{"compound": "Si2B2O7", "space_group": "C2", "system": "spin-unpolarized", "method": "r2SCAN meta-GGA", "formation energy from the elements [eV per atom]": -2.8}
{"compound": "HfTiMo", "space_group": "Imma", "method": "DFT (PBE)", "formation energy from the elements [eV per atom]": -0.1}